## atomic W on the Si-terminated WSi₂(112) surface (tetragonal phase)
rev-vdW-DF2 results
shortest bond from adsorbate W to surface Si: 2.44 Å
shortest bond from adsorbate W to surface W: 3.16 Å